First-principles data

Within r2SCAN, TlLa<sub>2</sub>NaSe<sub>4</sub> (P2/m) (remark: doubtful) is found to have an effective mass of electrons of 0.76 m₀.
PdFeS<sub>2</sub> (P-6m2) (under 16 GPa) was studied in HSE06 (remark: doubtful), where its magnetic moment equals 0.69 Bohr magnetons per atom.
ZnMg<sub>2</sub>As<sub>2</sub> (Ibam) was studied in HSE06 (remark: doubtful), where its calculated band gap E<sub>g</sub> equals 0.31 eV.
Within BEEF-vdW, MAX-phase AlTi<sub>2</sub>N (+1.6% axial strain in the [0001] direction) is found to have a density of electronic states g(E) within roughly 0.2 eV on either side of the Fermi level of 0.484 states/eV per atom.